AgBi5Te8 [C2/m] by HSE06 => calculated direct gap Eg^dir 0.41 eV
BPrPt4 [P6/mmm] by PBEsol (remark: 4f moments left out) => magnetic moment per atom 0.00 μB per atom
GeTeS [I212121] by r2SCAN+rVV10 (remark: without LO-TO splitting) => top zone-centre optical mode 363 cm^-1
SeSn [P2_1/m] by HSE06 => calculated electronic band gap 0.49 eV [experiment: SeSn (orthorhombic, Pnma): band gap = 0.9 eV]